Calculated properties

Calculations on the aqueous species ScF₆³⁻ (six-coordinate octahedral, total spin 0) with ωB97M-V/SMD//B3LYP-D4 with no outer waters yield an IAO-derived charge on the scandium atom of 1.38 e and an IAO atomic charge averaged over the F ligands of -0.73 e.
Calculations on [ScCl(OH)(H₂O)₄]+ (solvent: water) (six-coordinate octahedral, total spin 0) with ωB97M-V/SMD//B3LYP-D4 with no outer waters yield an IAO-derived charge on the scandium atom of 1.29 e, an IAO charge q(Cl) of the ligand atom of -0.55 e, an average net charge per water ligand from IAO population analysis of 0.18 e, an IAO fragment charge of the hydroxido ligand of -0.47 e and a partial charge on the most positive H atom from intrinsic atomic orbital analysis of 0.444 e.